First-principles data

Al2LiPt (space group Fm-3m, No. 225) by r²SCAN => reflectance dip wavelength 520 nm, minimum reflectance of the dip 5 %
Mg3Pd4Ti (space group P4/mmm, No. 123) by r²SCAN (remark: metallic, and in good metals electrons carry most of the heat) => Pugh ratio (K/G) 4.88, longitudinal speed of sound 4.31 km s⁻¹, transverse speed of sound 1.73 km s⁻¹, Debye-averaged speed of sound 1.96 km s⁻¹, Debye temperature 232 K, minimum lattice thermal conductivity 0.68 W/m-K
Ir2SrZn5 (space group Immm, No. 71) by r²SCAN => average atomic basin volume of strontium from Bader analysis 19.9 Å^3, average atomic basin volume of iridium from Bader analysis 25.4 Å^3, average atomic basin volume of zinc from Bader analysis 16.5 Å^3
GaHf4Pd (space group I422, No. 97) by r²SCAN => reflectivity for light of wavelength 450 nm 46 %, reflectivity for light of wavelength 550 nm 55 %, reflectivity for light of wavelength 633 nm 62 %, reflectivity for light of wavelength 650 nm 63 %
Al9Ni4Y11 (space group Cmmm, No. 65) by r²SCAN => plasma frequency 2.48 eV, r.m.s. Fermi speed 3.31 ×10⁵ m/s, product of electrical resistivity ρ and carrier mean free path λ 28.9 ×10⁻¹⁶ Ω m², minimum unscreened plasma frequency 1.43 eV, maximum plasma frequency 3.63 eV, ρ × λ (best axis) 14.3 ×10⁻¹⁶ Ω m²
Bi4La5Sn (space group I4/m, No. 87) by r2SCAN+rVV10 => reflectance dip wavelength 560 nm, minimum reflectance of the dip 33 %
As3Ca2CuZn2 (space group P63/mmc, No. 194) by r2SCAN+SOC => valence-band spin splitting 0.00 meV, valence-band spin-splitting coefficient α 0.00 eV Å, conduction band spin-splitting energy 0.00 meV, spin-splitting coefficient αCB 0.00 eV Å
CuGe2Rh4 (space group R-3m, No. 166) by r²SCAN => average Bader charge of Rh -0.32 e, average Bader charge of Cu 0.26 e, average Bader charge of Ge 0.50 e